First-principles data

When TaPd6Cu (P4/mmm) is calculated with r2SCAN meta-GGA, the elastic modulus c11 is 247 GPa, the elastic modulus c12 is 170 GPa, the elastic modulus c13 is 167 GPa, the elastic modulus c33 is 240 GPa, the elastic modulus c44 is 103 GPa and the elastic modulus c66 is 104 GPa. When Ca2Ga2SiO6(OH)2 (I-42m) is calculated with r2SCAN meta-GGA, the elastic modulus c11 is 152 GPa, the elastic modulus c12 is 63.3 GPa, the elastic modulus c13 is 71.2 GPa, the elastic modulus c33 is 146 GPa, the elastic modulus c44 is 48.0 GPa and the elastic modulus c66 is 41.7 GPa. We ran r2SCAN+rVV10 on HgZn₂Te₃ (mercury zinc telluride) (Cc, #9) and found that its elastic modulus c46 is -7.3 GPa. When CrVS₃ (chromium vanadium sulfide) (P2₁/m, #11) is calculated with r2SCAN meta-GGA, the elastic modulus c46 is 14.7 GPa. We ran r2SCAN meta-GGA on Sr7CaPt2O12 (R32) and found that its elastic modulus c11 is 172 GPa, its elastic modulus c12 is 72.5 GPa, its elastic modulus c13 is 66.8 GPa, its elastic modulus c33 is 229 GPa, its elastic modulus c44 is 64.0 GPa and its elastic modulus c14 is 7.1 GPa. We ran r2SCAN+rVV10 on TiF4 (P21/c) and found that its elastic modulus c11 is 35.6 GPa, its elastic modulus c12 is 15.5 GPa, its elastic modulus c13 is 11.2 GPa, its elastic modulus c22 is 77.4 GPa, its elastic modulus c23 is 22.9 GPa and its elastic modulus c33 is 73.7 GPa. We ran r2SCAN meta-GGA on Cu₂InSeS₂ (Cc, #9) and found that its elastic modulus c44 is 17.4 GPa, its elastic modulus c55 is 21.4 GPa, its elastic modulus c66 is 27.6 GPa, its elastic modulus c15 is 11.0 GPa, its elastic modulus c25 is -10.1 GPa and its elastic modulus c35 is 1.4 GPa. When Ca4Mg3FeSi8O24 (P1) is calculated with r2SCAN+U, the elastic modulus c44 is 58.0 GPa, the elastic modulus c55 is 70.5 GPa, the elastic modulus c66 is 72.2 GPa, the elastic modulus c14 is -6.9 GPa, the elastic modulus c15 is -32.1 GPa and the elastic modulus c16 is 31.0 GPa. When Ge₂MoO₆ (C2/c, #15) is calculated with r2SCAN+U, the elastic modulus c46 is -6.7 GPa. We ran r2SCAN meta-GGA on Cu₆FeGeSe₈ (F4̄3m, #216) and found that its elastic modulus c11 is 86.1 GPa, its elastic modulus c12 is 64.4 GPa and its elastic modulus c44 is 25.5 GPa. We ran r2SCAN meta-GGA on V₃Ir₄Al₈ intermetallic (Pm3̄m, #221) and found that its elastic modulus c11 is 256 GPa, its elastic modulus c12 is 139 GPa and its elastic modulus c44 is 134 GPa. When Y4MgMn3O12 (P-1) is calculated with r2SCAN+U, the elastic modulus c44 is 115 GPa, the elastic modulus c55 is 88.6 GPa, the elastic modulus c66 is 87.8 GPa, the elastic modulus c14 is 1.0 GPa, the elastic modulus c15 is -4.6 GPa and the elastic modulus c16 is -1.6 GPa. We ran r2SCAN meta-GGA on Zr₁₀Ge₇ (zirconium germanide) (P3̄1m, #162) and found that its elastic modulus c11 is 254 GPa, its elastic modulus c12 is 81.6 GPa, its elastic modulus c13 is 69.2 GPa, its elastic modulus c33 is 225 GPa, its elastic modulus c44 is 69.1 GPa and its elastic modulus c15 is 14.5 GPa. When Cr₈ZnAl₃ intermetallic (P4/mmm, #123) is calculated with r2SCAN meta-GGA, the elastic modulus c11 is 231 GPa, the elastic modulus c12 is 64.1 GPa, the elastic modulus c13 is 55.9 GPa, the elastic modulus c33 is 192 GPa, the elastic modulus c44 is 137 GPa and the elastic modulus c66 is 140 GPa. We ran r2SCAN meta-GGA on FeCoGa₂ intermetallic (P4/mmm, #123) and found that its elastic modulus c11 is 261 GPa, its elastic modulus c12 is 90.3 GPa, its elastic modulus c13 is 112 GPa, its elastic modulus c33 is 191 GPa, its elastic modulus c44 is 82.4 GPa and its elastic modulus c66 is 99.1 GPa. We ran r2SCAN meta-GGA on K₂CdSn intermetallic (Cmcm, #63) and found that its elastic modulus c11 is 31.5 GPa, its elastic modulus c12 is 5.5 GPa, its elastic modulus c13 is 5.3 GPa, its elastic modulus c22 is 30.5 GPa, its elastic modulus c23 is 14.3 GPa and its elastic modulus c33 is 26.3 GPa. When Co(SO4)2 (P1) is calculated with r2SCAN+U, the elastic modulus c44 is 25.7 GPa, the elastic modulus c55 is 23.2 GPa, the elastic modulus c66 is 18.4 GPa, the elastic modulus c14 is 2.9 GPa, the elastic modulus c15 is -2.5 GPa and the elastic modulus c16 is -0.2 GPa. We ran r2SCAN+rVV10 on ZnInGaTe₂S₂ (P1, #1) and found that its elastic modulus c44 is 34.6 GPa, its elastic modulus c55 is 32.3 GPa, its elastic modulus c66 is 26.3 GPa, its elastic modulus c14 is -0.2 GPa, its elastic modulus c15 is 0.4 GPa and its elastic modulus c16 is 0.9 GPa. We ran r2SCAN meta-GGA on MgCN2 (R-3m) and found that its elastic modulus c11 is 156 GPa, its elastic modulus c12 is 46.0 GPa, its elastic modulus c13 is 58.7 GPa, its elastic modulus c33 is 402 GPa, its elastic modulus c44 is 5.5 GPa and its elastic modulus c14 is -4.4 GPa. When SrLaAuTeSe2 (Cmcm) is calculated with r2SCAN+rVV10 (remark: elastically unstable), the elastic modulus c44 is -9.1 GPa, the elastic modulus c55 is 22.2 GPa and the elastic modulus c66 is 24.7 GPa. When La₄Bi₂TeSe (P2/m, #10) is calculated with r2SCAN+rVV10, the elastic modulus c46 is 22.2 GPa. When Hf₃Sn₂S₈ (hafnium tin sulfide) (C2/m, #12) is calculated with r2SCAN meta-GGA, the elastic modulus c46 is -0.8 GPa. When MnSn(BO₃)₂ (R3̄, #148) is calculated with r2SCAN+U, the elastic modulus c11 is 323 GPa, the elastic modulus c12 is 118 GPa, the elastic modulus c13 is 95.0 GPa, the elastic modulus c33 is 182 GPa, the elastic modulus c44 is 56.7 GPa and the elastic modulus c14 is 18.2 GPa. When YPd₉Al₂ intermetallic (P4/mmm, #123) is calculated with r2SCAN meta-GGA, the elastic modulus c11 is 197 GPa, the elastic modulus c12 is 141 GPa, the elastic modulus c13 is 147 GPa, the elastic modulus c33 is 201 GPa, the elastic modulus c44 is 81.8 GPa and the elastic modulus c66 is 70.5 GPa. We ran r2SCAN meta-GGA on LaAg₃Ga intermetallic (Cm, #8) and found that its elastic modulus c46 is -2.1 GPa. We ran r2SCAN meta-GGA on CaYIr₂Ga intermetallic (Imm2, #44) and found that its elastic modulus c11 is 190 GPa, its elastic modulus c12 is 116 GPa, its elastic modulus c13 is 77.8 GPa, its elastic modulus c22 is 229 GPa, its elastic modulus c23 is 58.7 GPa and its elastic modulus c33 is 154 GPa. When AgAl₁₁O₁₇ (silver aluminum oxide) (Ama2, #40) is calculated with r2SCAN meta-GGA, the elastic modulus c11 is 272 GPa, the elastic modulus c12 is 69.0 GPa, the elastic modulus c13 is 68.6 GPa, the elastic modulus c22 is 342 GPa, the elastic modulus c23 is 133 GPa and the elastic modulus c33 is 343 GPa. We ran r2SCAN meta-GGA on SrMg₃Zn intermetallic (P2₁/m, #11) (remark: elastically unstable) and found that its elastic modulus c11 is 55.3 GPa, its elastic modulus c12 is 16.4 GPa, its elastic modulus c13 is 25.4 GPa, its elastic modulus c22 is 53.5 GPa, its elastic modulus c23 is 21.3 GPa and its elastic modulus c33 is 65.1 GPa. When MnP₄O₁₂ (P2₁, #4) is calculated with r2SCAN+U, the elastic modulus c11 is 109 GPa, the elastic modulus c12 is 26.8 GPa, the elastic modulus c13 is 21.5 GPa, the elastic modulus c22 is 110 GPa, the elastic modulus c23 is 3.4 GPa and the elastic modulus c33 is 38.0 GPa. When Ni2RhIr (Cm) is calculated with r2SCAN meta-GGA, the elastic modulus c11 is 430 GPa, the elastic modulus c12 is 170 GPa, the elastic modulus c13 is 89.3 GPa, the elastic modulus c22 is 451 GPa, the elastic modulus c23 is 216 GPa and the elastic modulus c33 is 348 GPa. We ran r2SCAN+U on MnTiV₂O₆ (manganese titanium vanadium oxide) (P1, #1) and found that its elastic modulus c44 is 53.2 GPa, its elastic modulus c55 is 65.7 GPa, its elastic modulus c66 is 85.6 GPa, its elastic modulus c14 is -4.3 GPa, its elastic modulus c15 is -1.2 GPa and its elastic modulus c16 is 1.1 GPa. We ran r2SCAN meta-GGA on V5As4 (I4/m) and found that its elastic modulus c11 is 147 GPa, its elastic modulus c12 is 87.5 GPa, its elastic modulus c13 is 46.5 GPa, its elastic modulus c33 is 170 GPa, its elastic modulus c44 is 101 GPa and its elastic modulus c66 is 68.1 GPa.